Calculated properties

We ran PET-OMat-S (machine-learned potential) on PdAuAgSn (I-4m2, #119) (remark: doubtful: it relaxed to a cell whose proportions differ from the given one's by over 8%; without LO-TO splitting) and found that its highest phonon wavenumber at q = 0 (without LO–TO splitting) is 127 cm⁻¹.